| formula | space group | system | functional | remark | result |
|---|---|---|---|---|---|
| amorphous indium gallium zinc oxide with an atomic ratio of In:Ga:Zn = 2:2:1 | - | Ga atom (bonded to 4 O; 3.98 Å from the defect) at interstitial H (charge -1; as H on metal; nearest metals In at 1.9 Å, In at 2.0 Å, Ga at 2.6 Å, Ga at 3.1 Å and In at 3.1 Å) | HSE06 on r2SCAN geometries | such values missed their lab check; a learned potential made the glass; usually not the lowest form at this charge | quadrupole coupling C_Q of ⁷¹Ga -13.5 MHz |
| amorphous Al$_{2}$O$_{3}$ with a surface OH density of 7.2 nm⁻² | - | surface Al atom (bonded to 4 O, and to O of the adsorbate; 1.2 Å below the adsorbate-free surface's top heavy atom) beside adsorbed atomic O, coverage = 0.90/nm2 | r2SCAN on r2SCAN+rVV10 geometries | one small patch, and a learned potential made the glass; the surface is metastable, as it has a lower form; at best metastable, as a reacted form is lower; a bond of the surface opens | Bader charge of Al (ground state) 2.50 e; Bader charge of Al (with the core hole, counting its charge) 2.96 e |
| methylated a-SiO$_{2}$ representing SiOCH, with surface densities of 2.8 nm⁻² for Si-CH$_{3}$ and 1.4 nm⁻² for OH | - | reaction OH* + APTES → C9H22NO3Si* + H2O (APTES = (3-aminopropyl)triethoxysilane), 1.45 nm² of surface per supercell | HSE06-D3(BJ)//r2SCAN+rVV10 | not checked against measurements; one patch of a glass that a learned potential made; the slab may have a lower form | reaction energy (from the separated reactants to the adsorbed products) -0.65 eV; reaction energy (from the separated reactants to the separated products) -0.27 eV; desorption energy of the gaseous product 0.39 eV |
| diamond cubic Si | Fd$\bar{3}$m, #227 | Tc interstitial defect, charge -1, spin 1, about Td symmetry, nucleus: Si with 4 Si at 2.36 Å, 6.08 Å from the atom with the most spin, mean of 24 alike | DD-PBE0 on HSE06 geometries | sensitive to the k-mesh; the isotropic part lacks core polarization | isotropic ²⁹Si hyperfine coupling a -3.53 MHz; axial ²⁹Si hyperfine coupling b (A∥ = a + 2b) -0.31 MHz |